{"formula": "diamond cubic silicon", "sg": "Fd-3m, No. 227", "case": "Fe substitutional, -1 charge state with 1 unpaired e⁻", "xc": "r²SCAN + T-matrix", "remark": "not checked against measurements; leaves out scattering by the defect's spin or reorientation; rough, as its electronic state depends on the k-points", "phonon frequency at the scattering resonance [THz]": 1.3}
{"formula": "4H-silicon carbide", "case": "Ge-on-C substitution, 4H polytype, C(h) site, q = 0", "xc": "r²SCAN + T-matrix", "remark": "not checked against measurements", "phonon frequency at the scattering resonance [THz]": 5.3}
{"formula": "wurtzite AlN", "sg": "P63mc", "case": "interstitial Fe, neutral, 2 unpaired electrons", "xc": "r²SCAN + T-matrix", "remark": "not checked against measurements; leaves out scattering by the defect's spin or reorientation", "phonon frequency at the scattering resonance [THz]": 3.9}
{"formula": "zinc-blende boron phosphide", "sg": "F-43m, No. 216", "case": "As-on-B substitution, in the q = +2 charge state", "xc": "HSE06 (partly with r²SCAN force constants) + T-matrix", "remark": "not checked against measurements; from a small supercell, whose images affect the defect strongly", "phonon frequency at the scattering resonance [THz]": 5.0}
{"formula": "zinc-blende GeSi", "case": "Ca-on-Si substitution, ordered approximant, charge state 0, Ca in its relaxed off-site position", "xc": "r²SCAN + T-matrix", "remark": "not checked against measurements; rough, as its electronic state depends on the k-points; the real, disordered material conducts heat much less well; rough, as an atom is too loosely held to be harmonic; sensitive to a small gap between the defect's levels", "phonon frequency at the scattering resonance [THz]": 1.1}
{"formula": "zinc-blende InP", "sg": "F-43m", "case": "Sb on P's site, neutral", "xc": "PBEsol (partly with r²SCAN force constants) + T-matrix", "remark": "not checked against measurements", "phonon frequency at the scattering resonance [THz]": 1.4}
{"formula": "zinc-blende gallium arsenide", "sg": "F-43m, No. 216", "case": "Pd-on-Ga substitution, in the q = -1 charge state", "xc": "r²SCAN + T-matrix", "remark": "not checked against measurements; the defect's scattering is probably a little low; a weak resonance can come from the cell's size; rough, as its electronic state depends on the k-points; rough, as an atom is too loosely held to be harmonic; sensitive to a small gap between the defect's levels", "phonon frequency at the scattering resonance [THz]": 1.0}
{"formula": "β-silicon nitride", "case": "Fe-on-Si substitution, q = -2, spin state 2S = 4", "xc": "r²SCAN + T-matrix", "remark": "not checked against measurements; the defect's scattering is probably a little low; a weak resonance can come from the cell's size; leaves out scattering by the defect's spin or reorientation; this method makes the pure crystal's conductivity far too high", "phonon frequency at the scattering resonance [THz]": 3.2}
{"formula": "α-aluminum oxide", "sg": "R-3c, No. 167", "case": "F interstitial, in the q = -1 charge state", "xc": "HSE06 (partly with r²SCAN force constants) + T-matrix", "remark": "not checked against measurements; the defect's scattering is probably a little low; a weak resonance can come from the cell's size", "phonon frequency at the scattering resonance [THz]": 5.3}
{"formula": "beta-gallium(III) oxide", "case": "Zr-on-Ga substitution, octahedrally coordinated Ga site, q = +1", "xc": "r²SCAN + T-matrix", "remark": "not checked against measurements; the defect's scattering is probably a little low; a weak resonance can come from the cell's size", "phonon frequency at the scattering resonance [THz]": 2.8}
{"formula": "MgO", "sg": "Fm-3m", "case": "La on Mg's site, charge +1", "xc": "PBEsol (partly with r²SCAN force constants) + T-matrix", "remark": "not checked against measurements; the defect's scattering is probably a little low; a weak resonance can come from the cell's size", "phonon frequency at the scattering resonance [THz]": 3.6}
{"formula": "wurtzite gallium nitride", "sg": "P6_3mc, No. 186", "case": "Hg-on-Ga substitution, in the q = -1 charge state", "xc": "HSE06 (partly with r²SCAN force constants) + T-matrix", "remark": "not checked against measurements; the defect's scattering is probably a little low; a weak resonance can come from the cell's size; from a small supercell, whose images affect the defect strongly", "phonon frequency at the scattering resonance [THz]": 2.1}
{"formula": "zinc-blende AlAs", "sg": "F-43m", "case": "B on Al's site, neutral", "xc": "PBEsol (partly with r²SCAN force constants) + T-matrix", "remark": "not checked against measurements", "phonon frequency at the scattering resonance [THz]": 4.1}
{"formula": "cubic diamond (carbon)", "case": "As interstitial, q = +1, spin state 2S = 2", "xc": "HSE06 (partly with r²SCAN force constants) + T-matrix", "remark": "not checked against measurements; leaves out scattering by the defect's spin or reorientation; from a small supercell, whose images affect the defect strongly", "phonon frequency at the scattering resonance [THz]": 5.9}
{"formula": "c-boron nitride", "case": "As-on-B substitution, zero net charge", "xc": "PBEsol (partly with r²SCAN force constants) + T-matrix", "remark": "not checked against measurements; from a small supercell, whose images affect the defect strongly", "phonon frequency at the scattering resonance [THz]": 6.9}
{"formula": "diamond-cubic germanium", "sg": "Fd-3m, No. 227", "case": "Y substitutional, relaxed off-site Y configuration, +1 charge state", "xc": "HSE06 (partly with r²SCAN force constants) + T-matrix", "remark": "not checked against measurements; from a small supercell, whose images affect the defect strongly; rough, as an atom is too loosely held to be harmonic", "phonon frequency at the scattering resonance [THz]": 0.87}
{"formula": "cubic indium arsenide", "sg": "F-43m, No. 216", "case": "Sb-on-As substitution, zero net charge", "xc": "PBEsol (partly with r²SCAN force constants) + T-matrix", "remark": "not checked against measurements; the host's gap nearly or wholly closes in this functional", "phonon frequency at the scattering resonance [THz]": 1.2}